{"formula": "tetragonal BaGa4Al3", "sg": "P4/mmm", "xc": "AM05", "volume [Å³/atom]": 21}